Simulation summary

M-phase (P21/c) Hf₀.₅Zr₀.₅O₂ (001) film with 6 layers of metal ions and vacuum on both sides, alternating Hf and Zr planes, 1 H₂O adsorbed per 27 Å² cell on each surface
functional: HSE06 on r2SCAN+rVV10 geometries
remark: not checked against measurements; sensitive to the arrangement of H
absolute vacuum-level difference between the two surfaces: 0.10 eV
change in ionization potential relative to the bare film (from the bulk VBM, averaged over both surfaces): -0.57 eV

vacuum-separated HfO₂ (100) slab containing 8 cation planes and constructed from the tetragonal structure (space group P42/nmc), indices for (a, b, c) = (3.6, 3.6, 5.2) Å, 1 H₂O(ads) per 37 Å² on each side
functional: r2SCAN on r2SCAN+rVV10 geometries
remark: not checked against measurements; it may have no barrier to the lower form; sensitive to the arrangement of H; only metastable
absolute vacuum-level difference between the two surfaces: 1.11 eV

vacuum-separated ZrO₂ (112) slab containing 8 cation planes and constructed from the tetragonal structure (space group P42/nmc), top and bottom surfaces each with 1 O swapped for as many NH per 37 Å², Miller indices of the 3.6 × 3.6 × 5.2 Å cell
functional: PBEsol on r2SCAN+rVV10 geometries
remark: not checked against measurements; it may have no barrier to the lower form; sensitive to the arrangement of H; only metastable
absolute vacuum-level difference between the two surfaces: 0.01 eV